DFT (PBEsol) gives tetragonal Co2PtPd (P4/mmm) a lattice constant a of 2.645 Å, a lattice constant c of 14.64 Å, a density of 13.60 g/cm³, a mean distance to the nearest neighbour of 2.612 Å, a shortest distance from Co to its first shell of neighbours of 2.608 Å and a longest distance from Co to its first shell of neighbours of 2.645 Å. DFT-LDA gives hexagonal ZnSe (started as wurtzite) (remark: doubtful: it includes the strain energy of another functional's geometry) an energy relative to the P63mc (form 1) structure of 3.60 meV/atom. DFT (PBEsol) predicts that tetragonal HfTiN2O (I4mm) has a lowest optical phonon at the zone centre (negative if imaginary) of 174.2 cm⁻¹. r2SCAN meta-GGA gives MoSiGe (P3212) (+0.75% biaxial strain in the (11-20) plane) (remark: doubtful: the gap is so narrow that the bands may be crossed or inverted) a computed smallest direct gap of 0.533 eV. r2SCAN meta-GGA gives tetragonal V3Ir2 (P4/mmm) a density of states within about 0.2 eV of the Fermi level of 0.962 states/eV per atom. DFT (PBEsol) gives orthorhombic Pb3O4 (Pbam) an electron effective mass of 0.57 m_e. DFT-LDA predicts that trigonal Ni2Pt (P-3m1) (on the lattice of Ir2Pt) has a magnetic moment of 0.56 μB/atom. DFT (PBEsol) predicts that monoclinic Sr2SnH8 (C2/m) (-1% biaxial strain in the (001) plane) has a computed smallest direct gap of 2.447 eV. DFT-LDA predicts that MgZrNi2Sb2 (R3m) (remark: doubtful: the gap is so narrow that the bands may be crossed or inverted) has a computed smallest direct gap of 0.917 eV. HSE06 hybrid DFT gives trigonal PbSbAsO6 (P312) a computed band gap of 3.44 eV. r2SCAN meta-GGA predicts that BaSrGeAs2 (P21) (+0.75% biaxial strain in the (001) plane) has a lattice constant a of 7.630 Å, a lattice constant b of 9.601 Å, a lattice constant c of 8.618 Å, a density of 4.902 g/cm³, a mean distance to the nearest neighbour of 2.723 Å and a shortest distance from Ba to its first shell of neighbours of 3.245 Å. rVV10 gives C4MnNSe5 (C2/c) a mean distance from the Se site to its first shell of neighbours of 1.707 Å.